Calculated properties

Compound  Space group  Functional  Remark  Kinetic barrier to dissociation of surface-bound NH3 with the r2SCAN meta-GGA [eV]  NH3 dissociation TS energy (r2SCAN) [eV]
CoNi3Si4(011)  Pm, #6  r²SCAN  on the first side of (011), N next to Si, H to Co  0.78  -0.244